With r²SCAN ΔSCF, we obtain for an O atom (of a hydroxyl; neighbours Ga at 1.94 Å (which has 4 O), Zn at 2.03 Å (4 O), Zn at 2.28 Å (5 O); H at 0.986 Å; 0.99 Å from the defect) at interstitial H (charge -1; as a hydroxyl; nearest metals Zn at 2.4 Å, Ga at 2.4 Å, Zn at 2.4 Å, Zn at 2.7 Å and Ga at 3.1 Å) in amorphous InGaZnO_x (In/Ga/Zn molar ratio 2/1/3) (remark: a learned potential made the glass; it may ionize in a larger cell; metals trap two of the electrons, and in HSE06 such forms are almost never as stable as charge +1; without the cell's charged background, about 0.2 eV higher per unit of positive charge) an O 1s chemical shift in binding energy, referenced to the average of all O sites in the defect-free film of 1.88 eV.